First-principles data

tetragonal (P42/nmc) Hf0.5Zr0.5O2 with Sr on 3.12% of the cation sites and compensating vacancies on 1.56% of the O sites, clamped to the polar phase's (111) plane at +1% biaxial strain, in its own lowest orientation, one quasi-random Zr16Hf15SrO63 cell by HSE06 on r2SCAN+rVV10 geometries (remark: the same calculation in r2SCAN+rVV10 missed its lab check) => energy relative to the polar orthorhombic Pca2_1 film 33.6 meV per formula unit
monoclinic (P21/c) Hf0.5Zr0.5O2 with La on 12.5% of the cation sites and compensating vacancies on 3.12% of the O sites, clamped to the polar phase's (001) plane at 0% biaxial strain, in its own lowest orientation, one quasi-random Hf14Zr14La4O62 cell by r2SCAN+rVV10 (remark: not checked against measurements) => energy relative to the polar orthorhombic Pca2_1 film 7.2 meV per formula unit